Q: What does r2SCAN give for orthorhombic Au3CuTi4 (001) (#25)?
A: The surface formation energy is 1.69 J/m2.